Computed values

compound; symmetry; system; theory; remark; D(E) averaged from about 0.4 eV below to about 0.4 eV above EF [states/eV per atom]
BaCaMg; C2/m; Zn substituting for Mg, 1 in 12; DFT (r2SCAN); doubtful: the average over energy may be far from the value at the Fermi level itself, and can even change the other way; 1.160
Zr8C5N3; R-3m; P-on-C substitution (P(C)) (site 1 of 3), P doping level: 10%; DFT (PBEsol); -; 0.251